DFT results

When trigonal ScCuS₂ (P3m1, trigonal) (uniaxial [0001] strain of +0.8%) is calculated with rev-vdW-DF2, the mean electron effective mass is 0.73 electron masses.
When double perovskite Ba2MgWO6 (Fm-3m) is calculated with vdW-DF2, the mean electron effective mass is 1.29 electron masses.
When lucabindiite (KAs₄O₆Cl) is calculated with GGA-PBEsol, the mean electron effective mass is 0.39 electron masses.
We ran GGA-PBE on trigonal BeZnS₂ (P3m1, trigonal) (remark: doubtful) and found that its mean electron effective mass is 0.25 electron masses.
We ran GFN1-xTB (tight binding) on TiSi3C4 (P-4m2) (+2% biaxial strain in the (001) plane, other dimensions held) (remark: doubtful) and found that its mean electron effective mass is 5.05 electron masses.
When tetragonal InAl₃Sb₂As₂ (P4̄m2, tetragonal) is calculated with PBE+D3(BJ), the mean electron effective mass is 0.09 electron masses.
In the lab, ZnTe (F-43m) shows an electron mass of 0.122 m_e (cubic). We ran rSCAN on ZnTe and found that its mean electron effective mass is 0.11 electron masses.
In experiments on SiO2 (amorphous), the electron mass is 0.5 m_e (film, tunnelling effective mass, thermally grown thin oxide, Fowler-Nordheim tunnelling). We ran DFT-LDA on rutile-type SiO₂ and found that its mean electron effective mass is 0.47 electron masses.
When rhombohedral NaInO₂ (R3̄m, rhombohedral) (uniaxial [0001] strain of -1.5%) is calculated with GLLB-SC, the mean electron effective mass is 0.37 electron masses.
We ran DFT-LDA on CuAu-ordered Ga₂AsP and found that its mean electron effective mass is 0.07 electron masses.
When B1 BaS is calculated with GGA-PBEsol, the mean electron effective mass is 0.42 electron masses.
When tetragonal In₄P₃As (I4̄2m, tetragonal) is calculated with GGA-PBEsol, the mean electron effective mass is 0.03 electron masses.
We ran BLYP on CuAu-I GaAlAs₂ and found that its mean electron effective mass is 0.08 electron masses.
In the lab, unstrained InP (F-43m) shows an electron mass of 0.077 m_e (at Γ). When InP (uniaxial [001] strain of +1.5%) is calculated with GGA-PBEsol, the mean electron effective mass is 0.04 electron masses.
When unstrained AlSb (F-43m) is measured, the electron mass is 0.39 m_e (300 K). When AlSb (uniaxial [111] strain of +2.25%) is calculated with PBE+D3(BJ) (remark: doubtful), the mean electron effective mass is 0.33 electron masses.
When tetragonal BaAg₂S₂ (I4/mmm, tetragonal) is calculated with r²SCAN+rVV10, the mean electron effective mass is 0.22 electron masses.
We ran DFT-LDA on rhombohedral GaAlO₃ (R3m, rhombohedral) ((0001) biaxial strain, ε = -1%) (remark: doubtful: it relaxed to a cell whose proportions differ from the given one's by over 8%) and found that its mean electron effective mass is 0.33 electron masses.
In the lab, unstrained GaP (F-43m) shows an electron mass of 0.35 m_e (298 K). We ran GGA-PBEsol on zinc-blende GaP (F-43m) (+1.5% biaxial strain in the (001) plane) (remark: doubtful: the k-points may have missed a band edge, or a crossing of bands) and found that its mean electron effective mass is 0.31 electron masses.
We ran GGA-PBEsol on trigonal YGaN₂ (P3m1, trigonal) ((112̄0) biaxial strain, ε = -0.75%) and found that its mean electron effective mass is 0.14 electron masses.
We ran r²SCAN on TiSiO4 (F-43m) and found that its mean electron effective mass is 3.84 electron masses.
We ran WC on BN (F-43m) (-1.2% uniaxial strain along [110]) and found that its mean electron effective mass is 0.38 electron masses.
When CuAu-ordered GaAlN₂ (P4̄m2, tetragonal) is calculated with GGA-PBEsol, the mean electron effective mass is 0.25 electron masses.
When rhombohedral GeTe ((0001) biaxial strain, ε = +0.8%) is calculated with r²SCAN, the mean electron effective mass is 0.20 electron masses.
We ran GGA-PBEsol on BAlP2 (P-4m2) and found that its mean electron effective mass is 0.34 electron masses.
When rhombohedral ScInN₂ (R3m, rhombohedral) (at p = 10 GPa) is calculated with vdW-DF-cx, the mean electron effective mass is 0.22 electron masses.
We ran DFT-LDA on tetragonal PbFI (P4/nmm, tetragonal) and found that its mean electron effective mass is 0.34 electron masses.
We ran PBEsol+D3 on CsCl-type CsBr (Pm3̄m, cubic) (at p = 4 GPa) and found that its mean electron effective mass is 0.27 electron masses.
Experimentally, ZnSe (F-43m) at ambient pressure has an electron mass of 0.14 m_e (298 K). We ran mBJ on wurtzite ZnSe (P63mc) (at 2 GPa) and found that its mean electron effective mass is 0.20 electron masses.
We ran DFT-LDA on tetragonal MgZn₂O₃ (I4/mmm, tetragonal) and found that its mean electron effective mass is 0.25 electron masses.
When KBiS2 (R-3m) (on the lattice of TlBiS2) is calculated with GGA-PBEsol, the mean electron effective mass is 0.24 electron masses.
In experiments on unstrained B (β-rhombohedral, R-3m), the electron mass is 4.5 m_e. We ran r²SCAN+rVV10 on alpha-rhombohedral B (-3% biaxial (0001) strain at constant perpendicular cell length) (remark: doubtful) and found that its mean electron effective mass is 0.96 electron masses.
When calcite CaCO3 (R-3c) is calculated with GGA-PBEsol, the mean electron effective mass is 1.75 electron masses.